| compound | space group | theory | result |
|---|---|---|---|
| Ba₂LaAlS₅ | Cmc2₁, orthorhombic | r2SCAN+rVV10 shifted to the HSE06 gap | refractive index along the a axis at 589 nm 2.35; refractive index along the b axis at 589 nm 2.31; refractive index at 589 nm for light polarized along c 2.30 |
| Y₆O₅F₈ | P2₁/c, monoclinic | r2SCAN shifted to the HSE06 gap | refractive index along the a axis at 589 nm 1.72; refractive index along the b axis at 589 nm 1.75; refractive index at 589 nm for light polarized along c 1.76 |
| C₁₀H₁₂I₄N₂Pb | P2₁/c, monoclinic | r2SCAN+rVV10 shifted to the HSE06 gap | 589 nm refractive index for polarization 38° off the c-axis 2.27; refractive index along the b axis at 589 nm 2.30; principal refractive index at 589 nm (38° from a) 2.33 |
| K2Cr2HAsO10 | P3221 | r2SCAN shifted to the HSE06 gap | ordinary index n_o at 589 nm (E ⊥ c) 1.84; refractive index at 589 nm for light polarized along c 1.91 |
| BaCoNbO₅ | C2/c, monoclinic | r2SCAN+U shifted to the HSE06 gap | 589 nm refractive index for polarization 28° off the c-axis 2.20; refractive index along the b axis at 589 nm 2.33; principal refractive index at 589 nm (49° from a) 2.36 |
| Fr₂AuCl₅ | I4mm, tetragonal | r2SCAN+rVV10 shifted to the HSE06 gap | ordinary index n_o at 589 nm (E ⊥ c) 3.86; refractive index at 589 nm for light polarized along c 2.76 |
| CaMn2SnO6 | R3 | r2SCAN+U shifted to the HSE06 gap | ordinary index n_o at 589 nm (E ⊥ c) 3.24; refractive index at 589 nm for light polarized along c 3.37 |
| Li2Sr3Mg2Bi4 | P-3m1 | r2SCAN+rVV10 shifted to the HSE06 gap | ordinary index n_o at 589 nm (E ⊥ c) 4.22; refractive index at 589 nm for light polarized along c 4.43 |